Crystal; Space group; Case; Theory; Remark; Result
Ba2ZrTiO6; Fm-3m; -; DFT-PBE; -; formation enthalpy -3.18 eV atom⁻¹
tetragonal FeNiTlS2; I-4m2; -; DFT-PBEsol; not the ground state; "near-Fermi-level density of states (DOS, window half-width ≈ 0.2 eV) 0.570 states/eV per atom; spin polarization near the Fermi level 45.53 %; maximum site-projected spin moment 1.622 Bohr magnetons"
orthorhombic Mg10InAs; Amm2; -; DFT-PBEsol; -; "a 10.22 Å; lattice parameter b 3.236 Å; length of lattice vector c 15.81 Å"
rhombohedral MgY2; R32; lanthanum dopant on an yttrium site (La(Y)) (next to 4 Mg and 8 Y), on 1 of 16 sublattice sites; DFT-PBEsol; -; "a 5.922 Å; length of lattice vector c 16.79 Å; ⟨dNN⟩ (dopant site, 12-fold coordination) 3.443 Å; change in average atomic volume 0.697 %"
orthorhombic PbGe7; Pmm2; arsenic dopant on a germanium site (As(Ge)) (site 4 of 5), on 1 of 28 sublattice sites; DFT (LDA); -; near-Fermi-level density of states (DOS, window half-width ≈ 0.4 eV) 0.135 states/eV per atom
hexagonal cobalt monoselenide (CoSe); P63/mmc; (11-20) face, slab thickness = 8.9 Å; DFT-PBE; -; electron work function 4.77 eV
trigonal Sc3In3Ga2BAl3N12; P3; -; r²SCAN+D3(BJ)-ATM; -; formation enthalpy -0.98 eV atom⁻¹
rhombohedral Zr2CN; R-3m; -; DFT-r2SCAN; -; "a 3.288 Å; length of lattice vector c 16.14 Å; crystal density 6.873 g cm⁻³; mean nearest-neighbour (NN) spacing 2.322 Å; shortest interatomic contact 2.317 Å"
monoclinic Pt4GeSi3; Pm; -; MACE-MPA-0 (machine-learned potential); -; "isotropic shear modulus μ (Hill approximation) 60.96 GPa; Hill-averaged Young's modulus 164.6 GPa"
CuInO2; P3m1; (11-20) surface, 5.1 Å film; DFT-PBEsol; -; electron work function 4.76 eV
monoclinic Zr2Ti2NbN5; C2/m; (100) face, slab thickness = 8.9 Å; DFT-r2SCAN; doubtful: it includes the strain energy of another functional's geometry; surface energy γ 2.65 J/m2
LaZrBr2; R3m; sheet, 2 layers; PBE+D3(BJ); -; near-Fermi-level density of states (DOS, window half-width ≈ 0.2 eV) 1.133 states/eV per atom
monoclinic MnFe5; P2/m; (100) face, slab thickness = 4.8 Å; DFT-r2SCAN; doubtful: it includes the strain energy of another functional's geometry; surface energy γ 2.93 J/m2
FeAsS; P21/c; (100) surface, 15.6 Å film; DFT-r2SCAN; doubtful: it includes the strain energy of another functional's geometry; surface energy γ 1.20 J/m2
Ta3VO10; Pm; Cl substituting for O (site 3 of 10), 5% Cl; DFT-PBE; -; total spin moment per cell 1 Bohr magnetons
hexagonal La2Ni2I; P-6m2; (11-20) face, slab thickness = 8.1 Å; DFT (LDA); -; near-Fermi-level density of states (DOS, window half-width ≈ 0.2 eV) 1.099 states/eV per atom